Computed values

When a shorted capacitor of polar (Pca21) Hf0.5Zr0.5O2 (001) on Ti-ended TiN(111) and under Au(111) (8 cation planes thick, ordered alloy, rock-salt TiN and fcc Au strained to fit the film, abrupt single-domain model, polarization counted from cubic fluorite, polarized away from the top interface, at the interface that the polarization points away from) is calculated with r²SCAN+rVV10 (remark: not checked against measurements; the film became distorted at an interface; the film reconstructed here), the O(film)–Au(electrode) contacts per unit interface area is 5.0 per nm², the minimum O(film)–Au(electrode) interatomic distance d_min is 2.20 Å, the average contact length d_avg from oxygen in the film to gold in the electrode is 2.25 Å, the Zr(film)–Au(electrode) contacts per unit interface area is 3.8 per nm², the minimum Zr(film)–Au(electrode) interatomic distance d_min is 3.53 Å and the average contact length d_avg from zirconium in the film to gold in the electrode is 3.61 Å.